Calculated properties

compound & space group & method & average phonon broadening relative to frequency (PBEsol, T = 300 K) [%] & smallest principal value of the PBEsol BTE lattice thermal conductivity tensor at 300 K [W/(m K)] & κ$_L$,max/κ$_L$,min at 300 K from the PBEsol phonon BTE & largest principal value of the PBEsol BTE lattice thermal conductivity tensor at 300 K [W/(m K)] & MFP above which phonons contribute half of κ$_L$ at 300 K from the Boltzmann transport equation with PBEsol [nm] & average lattice thermal conductivity of the isotopically pure crystal at 300 K (BTE, PBEsol) [W/(m K)] \\
\hline
Sr2CoTaO6 & Fm-3m & DFT-PBEsol & 2.8 & 5.55 & 1.00 & 5.55 & 3.8 & 5.55 \\